{"formula": "monoclinic ZrHfMg₂N₄", "sg": "#10", "xc": "HISS+SOC", "remark": "doubtful", "conduction-band effective mass [mₑ]": 0.36}
{"formula": "tetragonal Al₄Ba", "sg": "#139", "case": "(001) in-plane biaxial strain of +1.5%, no out-of-plane cell relaxation", "xc": "r²SCAN", "lowest ω_opt(Γ) (< 0 if imaginary) [1/cm]": 64.44}